Simulation summary

DFT (r2SCAN) gives Co16Si7BP8 in P1 (slab: large) (remark: +0.11 eV on another face) a r²SCAN relative adsorption energy ΔΔE_ads(H2O − NH3) of 0.47 eV.